{"compound": "a-InGaZnO4", "system": "O atom (bonded to 2 Ga and 1 Zn; 3.43 Å from the defect) at an O vacancy with one H 2.7 Å away (charge -1; as H on metal; the missing O was bonded to 1 In and 2 Zn; the metals nearest to the vacant site are Zn at 1.2 Å, Zn at 1.8 Å, In at 2.3 Å, Ga at 2.9 Å and Ga at 2.9 Å)", "method": "LAK on r2SCAN geometries", "remark": "such values missed their lab check; a learned potential made the glass; metals trap two of the electrons, and in HSE06 such forms are almost never as stable as charge +1", "¹⁷O NMR quadrupolar coupling parameter C_Q [MHz]": 5.31}
{"compound": "amorphous In-Ga-Zn oxide (In:Ga:Zn = 1:2:1)", "system": "O atom (neighbours Ga at 1.91 Å (which has 3 O), In at 2.09 Å (6 O), In at 2.10 Å (6 O); 3.18 Å from the defect) at an O vacancy (charge 0; the missing O was bonded to 1 In and 2 Ga; nearest metals Ga at 1.5 Å, Ga at 1.8 Å, In at 2.9 Å, In at 2.9 Å and Zn at 3.2 Å)", "method": "LAK on r2SCAN geometries", "remark": "such values missed their lab check; a learned potential made the glass", "¹⁷O NMR quadrupolar coupling parameter C_Q [MHz]": 3.20, "η (EFG)": 0.12}